Calculated properties

* As₃Ba₂PSb₂ (space group No. 1): LAK (remark: doubtful: it includes the strain energy of another functional's geometry) BaSbAs₂–BaSbP₂ mixing energy (C2/m endmembers as reference) 6.756 meV/atom